Computed values

Within r2SCAN on HSE06 geometries, a Na substitutional (NaC) in diamond (C) (charge -1, spin 1, about C2v symmetry, nucleus: Na with 12 C at 1.87 to 2.57 Å, part of the defect, 1.87 Å from the atom with the most spin) is found to have a quadrupole coupling eQVzz/h of ²³Na of -8.43 MHz and a net spin on the atom (in its Voronoi cell) of 0.102 electrons. Within HSE06 hybrid DFT, the Na-vacancy pair (NaMg–VMg) in magnesium oxide MgO (charge 0, spin 3/2, about Cs symmetry, nucleus: Na with 6 O at 2.21 to 2.25 Å, part of the defect, 2.25 Å from the atom with the most spin) is found to have a quadrupole coupling eQVzz/h of ²³Na of -2.20 MHz, a field-gradient asymmetry η of 0.46, a net spin on the atom (in its Voronoi cell) of -0.001 electrons, a net s spin on the atom (in its PAW sphere) of -0.001 electrons and a net p spin on the atom (in its PAW sphere) of -0.001 electrons. The Ag-Na pair (AgZn–NaZn) in zinc oxide ZnO (charge 0, spin 1, about Cs symmetry, nucleus: Na with 4 O at 2.17 to 2.24 Å, part of the defect, 3.2 Å from the atom with the most spin) was studied in DD-PBE0 on HSE06 geometries, where its quadrupole coupling eQVzz/h of ²³Na equals 1.89 MHz and its net spin on the atom (in its Voronoi cell) equals 0.001 electrons.